DFT results

Q: What does r2SCAN give for Pd3Pb4 intermetallic (C2/m)?
A: The mean distance from the Pb site to its first shell of neighbours is 2.918 Å.

Q: What does r2SCAN give for MgCd2Sc6Pb3 intermetallic (C2/m)?
A: The mean distance from the Pb site to its first shell of neighbours is 3.299 Å.